crystal & symmetry & case & method & remark & result \\
\hline
Hf2NbC3 & I4/mmm & - & DFT (LDA) & - & density of states within about 0.4 eV of the Fermi level 0.247 states/eV per atom \\
Na1 Ni1 O2 (010) & P2_1/c, no. 14 & 6.0 Å film & DFT-PBEsol & - & electron affinity 3.6 eV \\
Mg2 Ti1 Zr1 & - & film, in (110) orientation,, about 8 Å thick, with Zn for the outermost Mg & DFT-HSE06 & - & work function 3.5 eV \\
Al6 Cu1 Ni1 Pt2 & P3m1, no. 156 & - & EAM (force field) & - & elastic constant C44 20.11 GPa; Poisson's ratio (Hill average) 0.435; longitudinal speed of sound in a polycrystal 3.803 km/s; transverse speed of sound in a polycrystal 1.285 km/s; elastic Debye temperature 173.3 K \\
Ga2 Mn5 Zn1 (100) & I4/mmm, no. 139 & 9.4 Å film & HSE12 & - & calculated band gap 0.0 eV \\
Ba1 P2 Rh1 Ru1 & I-4m2, no. 119 & neutral point defect B_i, 25-atom cell & DFT-r2SCAN & - & largest shift of a host atom 0.137 Å \\
Mo2 S3 Se1 & R3m, no. 160 & point defect As_Se (site 1 of 2), 1 in 6 & HSE06+D3(BJ) & doubtful: it includes the strain energy of another functional's geometry & substitution energy 1.6 eV \\
S2 Te1 & C2, no. 5 & atomically thin sheet, 4 layers & TASK & - & electron affinity 3.4 eV \\
C4 Mn1 N6 & P4_2/mnm, no. 136 & - & DFT-PBEsol & not the ground state & shear modulus (Hill average) 8.01 GPa; Young's modulus (Hill average) 22.04 GPa; elastic constant C11 20.74 GPa; elastic constant C12 18.90 GPa \\
quadruple perovskite YMn3Al4O12 & - & point defect Pb_Mn, 1 in 6 & DFT-r2SCAN & not the ground state & substitution energy 4.6 eV \\
Bi2 O2 Te1 & I4/mmm, no. 139 & - & AM05 & - & density of states within about 0.4 eV of the Fermi level 0.071 states/eV per atom \\
As2 H3 K3 Na3 P1 & R3, no. 146 & - & DFT-HSE06 & - & calculated band gap 1.5 eV \\